Calculated properties

InRh8Y3 [R3m] | r2SCAN | yttrium 4d occupation number per atom: 2.0 | centre of gravity of the occupied Y 4d states with respect to the Fermi energy: -2.52 eV | rhodium 4d occupation number per atom: 8.3 | centre of gravity of the occupied Rh 4d states with respect to the Fermi energy: -2.52 eV | indium 5s occupation number per atom: 1.1 | centre of gravity of the occupied In 5s states with respect to the Fermi energy: -6.28 eV
Ti3Zn2O8 [C2/m] | r2SCAN | electron effective mass: 1.70 m_e
Co4Sb3As [Pmm2] | r2SCAN | As-site V_zz: 5.29 ×10²¹ V/m² | As quadrupolar asymmetry parameter η_Q: 0.09 | size of the As NMR quadrupolar coupling C_Q: 39.8 MHz | highest-frequency As NQR line: 19.9 MHz
InNd3S6 [Pnnm] | HSE06 (remark: 4f levels left out) | calculated band gap: 1.73 eV